Calculated properties

According to DFT (PBEsol), As₂Ba₃P₃Pd₆Sb (Cm) has an average DOS within approximately ±0.4 eV of the Fermi level of 0.410 states/eV per atom and a mixing energy relative to BaPd₂PAs and BaPd₂PSb in the P4mm structure of 5.826 meV/atom.